## NbFe4Rh (No. 216), UUDD spin arrangement
r2SCAN results
magnetic moment: 0.00 μB per atom